Calculated properties

[ωB97X-D3(BJ)] gaseous Ge(OH)(hfac)⁻, doublet, anion of: (hexafluoroacetylacetonato)(hydroxo)germanium: shortest Ge–O bond length (central atom to ligand) = 1.831 Å, longest Ge–O distance from the central atom to a ligand = 1.938 Å, minimum O-Ge-O angle = 91 degrees, ∠(O–Ge–O)_max = 96 degrees
[transition-state theory on rev-vdW-DF2//r2SCAN+rVV10] amorphous MoO3 with 4.1 OH per nm² (a model of molybdenum's native oxide), trichloro(cyclopentadienyl)hafnium adsorbed, 1.46 nm² cell, gas at 10 Pa (remark: not checked against measurements; one patch of a glass that a learned potential made): log10 θ_eq of the intact molecule at 250 °C, neglecting reactions = -6.1
[HSE06 on r2SCAN geometries] additional antimony atom in the amorphous Si2N2O matrix, averaged over the lowest-energy site in each cell (remark: not checked against measurements; a learned potential made the glass; the guest binds to a flaw of the glass in some cells): (3+/2+) level relative to the valence band maximum = 0.59 eV, (2+/1+) level relative to the valence band maximum = 1.11 eV, (1+/0) level relative to the valence band maximum = 2.41 eV, (0/1−) level relative to the valence band maximum = 2.72 eV
[RPBE ΔSCF on r2SCAN+rVV10 geometries] clean Ru(0001), surface Ru atom (bonded to 9 Ru, and to Cl of the adsorbate; level with the adsorbate-free surface's top heavy atom; one of 7 alike) beside the adsorbed product of the step WCl4* → WCl3* + Cl* (earlier: WCl5 dissociates at its bond to Cl), coverage = 0.99/nm2 (remark: its lab check passed, but had no case like this; the product may have lower forms): Ru 3d5/2 core-electron binding energy (CEBE) from E_F on a scale anchored to one measured line = 279.71 eV, Ru 3d5/2 binding energy shift relative to the substrate peak = -0.28 eV
[B2GP-PLYP-D3(BJ)//ωB97X-D3(BJ)] H atom loss from gaseous BiH3 to form BiH2 (remark: not checked against measurements): energy required to break the bond at T = 0 K = 2.38 eV
[PBE0-D3(BJ)] gas-phase reaction In(OiPr)3 + NH3 → In(NH2)(OiPr)2 + iPrOH (remark: not checked against measurements): enthalpy change of the reaction at 298 K = 23.6 kJ/mol, ΔS of reaction at T = 298 K and p = 1 bar = 55 J/(mol K)
[RPBE ΔSCF on r2SCAN+rVV10 geometries] clean W(110), O atom (bonded to C, and to 2 W of the surface) of intact adsorbed CO2, coverage = 0.88/nm2 (remark: not checked against measurements; at best metastable, as a reacted form is lower): chemical shift of the oxygen 1s binding energy relative to oxygen bonded to carbon in CO2 vapour, corrected by adding the work function of the adsorbate-free surface = -5.23 eV
[transition-state theory on rev-vdW-DF2//r2SCAN+rVV10] clean Cu(111), RuO4 adsorbed on a full inhibitor layer of pyridine (bound by pyridine → C5H4N* + ½ H2; 4.7 per nm²), in-plane cell area 1.48 nm², pressure of the gas 10 Pa (remark: not checked against measurements; the inhibitors move aside, over an unknown barrier; with estimated vibrations): log10 θ_eq of the intact molecule at 250 °C, neglecting reactions = 0.0
[HISS + transition-state theory with a kT/h prefactor] oxygen vacancy (V_O) close to the interface between amorphous HfO2 and amorphous Al2O3, 5.5 Å into the amorphous HfO2 from interface 1, total charge +2, reaction: H in the O vacancy + H on a nearby anion → the vacancy + H2 (remark: one path at one site in one model; not checked against measurements): log10 k_r (s⁻¹, ZPE-corrected, T = 125 °C) = 9.5, log10 k_r (s⁻¹, ZPE-corrected, T = 400 °C) = 11.1
[ωB97M-V/SMD//B3LYP-D4] the aqueous cleavage of the Si-Br bond of SiH2(SiH3)-Br (a cluster model of silicon after a halogen's etch) by HF, 3 further explicit waters, etchant at 1 mol/L, associative path (remark: this method missed its lab check; no saddle was found, so a constrained structure stands in for it): ΔG‡(TS2) with respect to the separated reactants for Si–Br bond scission at 25 °C = 28.7 kJ/mol
[DFT (r2SCAN)] reduced-density amorphous InGaZnO4 (ρ = 5.53 g cm⁻³), O atom (bonded to 1 In, 1 Ga and 1 Zn; 2.67 Å from the defect) at an O vacancy (charge +2; the missing O was bonded to 1 In and 2 Ga; nearest metals In at 2.1 Å, Ga at 2.6 Å, Ga at 2.6 Å, In at 3.3 Å and Zn at 3.4 Å) (remark: such values missed their lab check; a learned potential made the glass): ¹⁷O quadrupole coupling constant (C_Q) = 5.12 MHz, quadrupolar asymmetry parameter η_Q = 0.70
[scalar-relativistic LDA] nitrogen–calcium neutral-atom pair in isolation, lowest state found, referenced to the free atoms (remark: not checked against measurements): potential energy of interaction with the atoms 1.5 Å apart = -1.109 eV, potential energy of interaction with the atoms 1.6 Å apart = -2.023 eV, potential energy of interaction with the atoms 1.8 Å apart = -2.670 eV
[DFT (r2SCAN)] an O vacancy in amorphous In-Ga-Zn oxide (In:Ga:Zn = 3:2:1) (remark: a learned potential made the glass; probably too shallow; leaves out levels buried in the valence band; some of its traps are shallow in r2SCAN, and may ionise in a larger cell): site-to-site standard deviation of the filled Kohn-Sham defect level, q = 0 = 0.31 eV
[r2SCAN+rVV10//rev-vdW-DF2] decomposition of adsorbed CH2OH to adsorbed CH2 and adsorbed OH on Al/Co-terminated CoAl(110) (remark: not checked against measurements; the slab's lower magnetic state isn't used): reaction energy at infinite separation of the adsorbed species = -1.18 eV
[r2SCAN+rVV10] otherwise H-covered 4H-SiC(000-1) with bilayer steps, reaction GeH4(g) → GeH3* + H* (dissociative adsorption) at two neighbouring atoms of a step's edge (bare Si and bare Si), 2.62 nm² cell (remark: its electronic state is in doubt): QTAIM (Bader) charge of the reacting Ge atom at the transition state = 1.21 e, QTAIM (Bader) charge of the reacting H atom at the transition state = -0.30 e
[DFT (PBEsol)] wurtzite GaN containing 4.17 at.% boron relative to total cations, (0001) thin film, +1% epitaxial strain, one Ga46B2N48 SQS supercell, lowest unconstrained path found for ferroelectric switching of 48 f.u. (remark: not checked against measurements): polarization reversal barrier = 103.8 meV per formula unit
[PBEsol ΔSCF on r2SCAN+rVV10 geometries] amorphous HfO2 surface with OH at an areal density of 6.7 nm⁻², surface Hf atom (bonded to 6 O, and to N of the adsorbate; 3.2 Å below the adsorbate-free surface's top heavy atom) beside intact adsorbed SiMe2(NMe2)2, coverage = 0.84/nm2 (remark: its lab check passed, but had no case like this; one small patch, and a learned potential made the glass; its calibration, in a metal, may not carry over; less sure for a transition metal in a compound): binding energy E_b of the hafnium 4f7/2 level with respect to the vacuum level of the surface without adsorbates (calibrated to one measured line) = 20.42 eV
[hybrid DFT (HSE06)] α-quartz SiO2, interstitial sodium, N↑ − N↓ equivalent to 1 μB at q = 0 and 0 μB at q = -1, higher-lying local minimum at q = -1 (remark: one charge is never the lowest (negative U); one vibration describes it poorly; such values missed their lab check): Huang–Rhys factor for lattice relaxation after the charge-state change -1 → 0, evaluated in charge state 0 = 94, effective phonon energy at charge 0, 0/-1 configuration coordinate = 34 meV, Huang–Rhys factor for lattice relaxation after the charge-state change 0 → -1, evaluated in charge state -1 = 35, effective phonon energy at charge -1, 0/-1 configuration coordinate = 50 meV, free-to-bound emission linewidth at 0 K (hole capture in charge state -1) = 0.62 eV
[LC-ωPBE-D3(BJ)/SMD//B3LYP-D4] the aqueous oxidation of the Si-Si bond of SiH3-SiH3 (a cluster model of silicon) by HO2⁻, 3 further explicit waters, etchant at 1 mol/L, multistep oxidation (remark: this method missed its lab check; the change with temperature is unreliable): decadic logarithm of the Eyring–Polanyi rate per bond in s⁻¹ at 80 °C with etchant at 1 mol dm⁻³ = 0.8
[rev-vdW-DF2//r2SCAN+rVV10] clean Si(001)-(2×1) with rebonded SB steps, reaction SiH4(g) → SiH3* + H* (dissociative adsorption) at the two atoms of the upper terrace's last dimer (bare Si and bare Si), slab model with a 4.73 nm² lateral cell (remark: r2SCAN+rVV10 missed its lab check on barriers; the steps were kept buckled, though a level form with spins is lower in some methods): activation barrier from the adsorbed state = 0.43 eV, E_TS relative to separated reactants = 0.02 eV, reverse barrier height E_b,rev = 1.94 eV, overall reaction barrier, maximum energy rise from any state to a subsequent state = 0.43 eV
[DFT (r2SCAN)] amorphous In-Zn mixed oxide with a molar In-to-Zn ratio of 1:2, In atom (bonded to 6 O; 3.63 Å from the defect) at interstitial H (charge -1; as H on metal; nearest metals Zn at 1.7 Å, Zn at 1.7 Å, Zn at 1.8 Å, Zn at 2.8 Å and In at 3.2 Å) (remark: not checked against measurements; a learned potential made the glass; it may ionize in a larger cell; usually not the lowest form at this charge; without the cell's charged background, about 0.2 eV higher per unit of positive charge; with the core hole its sign may differ): In 1s XPS binding energy shift (initial-state approximation) referenced to the mean of all In sites in the defect-free film = -0.25 eV, In 1s binding energy shift in the initial-state approximation, relative to the same atom without the defect = -0.20 eV
[HSE06 on r2SCAN+rVV10 geometries] wurtzite AlN with Dy on 33.3% of the cation sites, stress-free, one quasi-random Al32Dy16N48 cell (remark: this method missed its lab check; 4f levels left out): computed band gap (counting any defect levels) = 3.9 eV
[DFT (PBEsol)] P substitutional for Cu at the θ-CuAl2 (211) twin boundary, Γ = 1/0.74 atoms/nm² (remark: not checked against measurements): E_seg,min (from a substitutional site in bulk CuAl2, negative if bound) = -0.20 eV
[DD-RSH-CAM] ZnSe, copper-for-zinc substitution: distance between Cu and its nearest neighbor Se in the 0 charge state = 2.42 Å, displacement of Cu from the lattice site in charge state 0 = 0.03 Å, distance between Cu and its nearest neighbor Se in the -1 charge state = 2.43 Å, displacement of Cu from the lattice site in charge state -1 = 0.00 Å